As₂CaZn₂ in P3̄m1, -3% biaxial strain in the (0001) plane, other dimensions held
functional: PBEsol
mean nearest-neighbour (NN) spacing: 2.541 Å
shortest center-to-vertex distance in the Zn coordination polyhedron: 2.449 Å
maximum distance from Zn to its first-shell neighbors: 2.570 Å

HfMgPtZn in F4̄3m, at 10 GPa
functional: PBEsol+SOC
theoretical band gap: 0.00 eV

S₃Te₂Zn₅ in Imm2
functional: PBEsol
effective mass of electrons: 0.12 m₀

Ca₂LiPSe in P4/mmm
functional: TASK
theoretical band gap: 3.07 eV